Calculated properties

| crystal | symmetry | method | formation enthalpy [eV/atom] |
|---|---|---|---|
| monoclinic Rb₂AgRuBr₆ | No. 12 | r2SCAN+rVV10 | -1.1 |
| triclinic Mg₄CoO₅ | No. 2 | r2SCAN+U | -2.7 |
| orthorhombic Fr₂AuAs | No. 63 | r2SCAN+rVV10 | -0.6 |
| RbLi2MoBr8 | P-1 | r2SCAN+U+rVV10 | -1.1 |
| tetragonal MgHfN₂ | No. 141 | DFT (r2SCAN) | -1.7 |
| monoclinic Tl₂PbHfS₄ | No. 15 | r2SCAN+rVV10 | -1.1 |
| monoclinic CaGeSe₂ | No. 6 | r2SCAN+rVV10 | -1.3 |
| cubic MgTaNi₄ | No. 216 | DFT (r2SCAN) | -0.2 |
| Fr2(OH)Cl | P21/m | r2SCAN+rVV10 | -1.7 |
| monoclinic CeGe₂O₆ | No. 15 | DFT (r2SCAN) | -2.3 |
| Fe2CoRh6 | Fmmm | DFT (r2SCAN) | 0.0 |
| hexagonal Yb₂Sn | No. 194 | DFT (r2SCAN) | -0.7 |
| orthorhombic Ag₃TeS₄ | No. 31 | r2SCAN+rVV10 | 0.0 |
| cubic ScFeNiAl | No. 216 | DFT (r2SCAN) | -0.3 |
| VPd8In2 | C2/m | DFT (r2SCAN) | -0.4 |
| Cr3NiSb4 | P-3m1 | DFT (r2SCAN) | -0.2 |
| C16H16BrF3O2 | P21 | r2SCAN+rVV10 | -0.3 |
| hexagonal FeAl₆Ge₂ | No. 189 | DFT (r2SCAN) | 0.0 |
| tetragonal BaNi₂Si₂ | No. 129 | DFT (r2SCAN) | -0.5 |
| tetragonal TiNbAu | No. 129 | DFT (r2SCAN) | -0.3 |
| orthorhombic GdC₆N₉ | No. 63 | DFT (r2SCAN) | 0.0 |
| Tl3AgPu2Se6 | C2/m | r2SCAN+rVV10 | -1.0 |
| monoclinic MgGa₂S₄ | No. 15 | DFT (r2SCAN) | -1.1 |
| tetragonal ZrTiBi₄ | No. 97 | r2SCAN+rVV10 | -0.3 |
| La2Pd4Sn3Ge | P-4m2 | DFT (r2SCAN) | -0.8 |
| Ba5Sr | Cm | DFT (r2SCAN) | -0.1 |
| orthorhombic Tl₂P₂S₆ | No. 71 | DFT (r2SCAN) | -0.4 |
| tetragonal VRuRh₂ | No. 123 | DFT (r2SCAN) | -0.3 |
| monoclinic La₇Pt₅ | No. 12 | DFT (r2SCAN) | -1.1 |
| monoclinic BSeF | No. 6 | r2SCAN+rVV10 | -1.4 |
| monoclinic Al₂Ge₂O₇ | No. 12 | DFT (r2SCAN) | -2.4 |
| tetragonal Zr₄FeZn | No. 124 | DFT (r2SCAN) | -0.1 |